| formula | space group | system | functional | mean nearest-neighbour (NN) distance of manganese for a coordination number of 12 [Å] |
|---|---|---|---|---|
| Fe2MnCoPd2Ni2 | Pmmm | 1 + 1 superlattice | DFT (PBEsol) | 2.587 |